crystal; space group; theory; electron-phonon interaction constant lambda; electron mean free path λ (300 K) [nm]
orthorhombic NbVMo4; Cmmm; DFT-r2SCAN; 0.242; 17.09
orthorhombic RhAl3; Cmcm; DFT-r2SCAN; 0.228; 16.82